Simulation summary

compound & case & theory & remark & Bader charge of the reacting O atom at the transition state [e] & Bader charge of the reacting Si atom at the transition state [e] & Bader charge of the reacting Mo atom at the transition state [e] & Bader charge of the reacting Cl atom at the transition state [e] \\
\hline
a-InGaZnO$_{4}$ with a surface OH coverage of 6.9 per nm² & reaction O-[C3H9Si]* + MoO2Cl2 → O-MoO2Cl* + [C3H9Si]Cl at a full inhibitor layer of (dimethylamino)trimethylsilane (bound by SiMe3(NMe2) + H* → SiC3H9* + C2H7N; 3.4 per nm²), 1.16 nm² cell & r2SCAN+rVV10 & one patch of a glass that a learned potential made; the slab has a lower form & -1.24 & 2.89 & 2.56 & -0.71 \\